{"formula": "rhombohedral NaLi5O6", "sg": "R32", "xc": "r2SCAN50", "remark": "doubtful: the cell and its end members may not have kept one structure", "mixing enthalpy with respect to P-6m2 LiO and P-6m2 NaO [meV per atom]": 63.49}